Simulation summary

DFT (LDA) run on HfPtS6V (P-31m, #162) finished: calculated E_g = 0.00 eV
DFT (LDA) run on Al2C4Ti3W3 (P3m1, #156), [0001] axis strained uniaxially by +0.8% finished: calculated E_g = 0.00 eV
SG4 run on Ta2GaC MAX phase (P63/mmc), at 8 GPa finished: calculated E_g = 0.00 eV
PBEsol+DMFT run on BaSr2PdO5 (Immm) (remark: doubtful: the differences between the cells may be largely numerical noise or rounding) finished: calculated E_g = 0.71 eV
LDA (VWN) run on Au2Se (P-3m1, #164) finished: calculated E_g = 0.00 eV
DFT (PBEsol) run on CrRuV6 (Cmmm, #65), at 10 GPa finished: calculated E_g = 0.00 eV
vdW-DF-cx run on FeNaP (P4/nmm, #129) finished: calculated E_g = 0.00 eV
MS1 run on PSiTe2Ti2 (P-4m2, #115) finished: calculated E_g = 0.00 eV
DFT (r2SCAN) run on CuAlF6 (P-3) (remark: doubtful) finished: calculated E_g = 1.78 eV
HSE12s run on ZrMoWO8 (Cm), at 12 GPa finished: calculated E_g = 4.57 eV
DFT (PBEsol) run on MnNiPt6Re (Fmm2, #42) (remark: doubtful) finished: calculated E_g = 0.00 eV
hybrid DFT (HSE06) run on Nb6MoOs (Pmmm) finished: calculated E_g = 0.00 eV